Simulation summary

With PBEsol, we obtain for PbSn4Se5 (space group I4/mmm) (+0.8% biaxial strain in the (001) plane) a V/N of 27.1 A^3/atom.
With PET-OMAD-S (machine-learned potential), we obtain for Al2NP (space group P3m1) a V/N of 15.0 A^3/atom.